DFT results

With GGA-PBEsol, we obtain for monoclinic CrV3P4 [Pm] (biaxial ε∥ = +2%, (001) plane) a density of electronic states g(E) within roughly 0.2 eV on either side of the Fermi level of 0.558 states/eV per atom, a total energy per atom referenced to zero strain of 8.964 meV/atom and an average in-plane stress (tensile positive) of 5.489 GPa.
With GGA-PBEsol, we obtain for monoclinic In3GaP3Sb [Cm] (remark: without LO-TO splitting) a maximum zone-center phonon frequency (no LO-TO splitting) of 338 1/cm.
With MACE-MPA-0 (machine-learned potential), we obtain for tetragonal Ba2Au4Zn3Ga [P-4m2] (biaxial ε∥ = +4.5%, (001) plane) a total energy per atom referenced to zero strain of 14.13 meV/atom and an average in-plane stress (tensile positive) of 2.230 GPa.
Calculations on rhombohedral OsCl2F6 [R-3] with OFR2 (remark: doubtful: the average over energy may be far from the value at the Fermi level itself, and can even change the other way) yield a density of electronic states g(E) within roughly 0.2 eV on either side of the Fermi level of 0.828 states/eV per atom.
Calculations on monoclinic Pb4Ge7C5 [Pm] (at a pressure of 10 GPa) with PET-MAD-S 1.6 (machine-learned potential) yield an atomic volume of 17.2 Å^3/atom.
With DFT-LDA, we obtain for cubic TiIrCoCu [F-43m] (at the lattice parameters of TiIrCoAl) a net magnetization of 0.09 μ_B/atom.
Calculations on monoclinic CaAgAsS4 [C2] with SCAN (remark: doubtful: it includes the strain energy of another functional's geometry) yield an energy per atom referenced to the I-4-ordered phase with 100% unlike pairs of -31.71 meV/atom.
Calculations on monoclinic C10H10F6ClN2P [C2/m] with r²SCAN+D3(BJ) yield an atomic volume of 11.3 Å^3/atom.